IrF2Cl + Cl⁻ channel of DEA to gaseous IrF2Cl2 by B2GP-PLYP-D3(BJ)//ωB97X-D3(BJ) (remark: not checked against measurements) → thermochemical threshold E_th(0 K) -0.97 eV